DFT results

[GGA-PBEsol] Co [P63/mmc], under a constant hydrostatic tension of 2 GPa, in tension along [0001], other stresses relaxed, stress and strain counted from the hydrostatic state (remark: past the first instability in PBEsol): ρv² of the slowest elastic wave at 12.5% elongation = 33.6 GPa, ρv² of the slowest elastic wave at 20% elongation = -1.2 GPa